Computed values

gallium mononitride, substitutional Ge impurity at the N site (GeN), charge 0, spin 1/2, about C1 symmetry, nucleus: Ga with 3 N at 1.93 to 1.96 Å and 1 Ge at 2.26 Å, 2.26 Å from the atom with the most spin; DD-PBE0 on HSE06 geometries (remark: the isotropic part lacks core polarization); ⁶⁹Ga isotropic hyperfine coupling: 28.9 MHz; ⁶⁹Ga anisotropic hyperfine parameter b (A∥ = a + 2b): 15.3 MHz
beta-gallium sesquioxide (space group C2/m, monoclinic), interstitial O (Oᵢ), charge -1, spin 1/2, about Ci symmetry, nucleus: Ga with 4 O at 1.83 to 1.91 Å, 4.58 Å from the atom with the most spin, mean of 2 alike; DD-PBE0 on HSE06 geometries (remark: this charge is never the stable one; the isotropic part lacks core polarization); ⁶⁹Ga isotropic hyperfine coupling: -5.90 MHz; ⁶⁹Ga anisotropic hyperfine parameter b (A∥ = a + 2b): 0.39 MHz